Compound & Symmetry & Case & Method & Remark & Result \\
\hline
HfSe$_2$SnTe$_2$ & - & two-dimensional (2D) nanosheet & GGA-PBE & doubtful & work function 5.13 eV \\
GeS & R3m, No. 160 & - & GGA-PBE & - & elastic constant C33 33.84 GPa; elastic constant C44 34.98 GPa; Poisson's ratio (Hill average) 0.216; longitudinal speed of sound in a polycrystal 4.187 km/s; transverse speed of sound in a polycrystal 2.520 km/s; elastic Debye temperature 300.8 K \\
Hf$_3$N$_6$NbTi$_2$ & Amm2, No. 38 & - & GGA-PBE & - & density of states within about 0.4 eV of the Fermi level 0.375 states/eV per atom \\
Li2CoSe2 & P-4m2 & - & MACE-MPA-0 (machine-learned potential) & not the ground state & bulk modulus 28 GPa \\
YScTa2O8 & C2 & +1.5% biaxial strain in the (001) plane & RPBE & - & calculated band gap 3.82 eV \\
FeSi-type CrSi & - & - & GGA-PBE & - & density of states within about 0.2 eV of the Fermi level 1.046 states/eV per atom \\
SiO2 & P6222 & -1% biaxial strain in the (0001) plane & PET-OMat-S+D3(BJ) (machine-learned potential) & - & energy relative to the unstrained cell 1.213 meV/atom; mean in-plane stress, positive in tension -1.392 GPa \\
ordered Zr$_{0.5}$Hf$_{0.5}$O$_2$ & I$\bar{4}$m2, No. 119 & - & GGA-PBE & - & calculated band gap 4.13 eV \\